Formula; Symmetry; Theory; Result; experimental value
α-Ga2O3; R-3c; TM; calculated VBM–CBM gap 2.71 eV; band gap 5.1 eV (α, corundum)
ScTi2N3; Immm; rSCAN; V/N 10.0 Å³/atom; -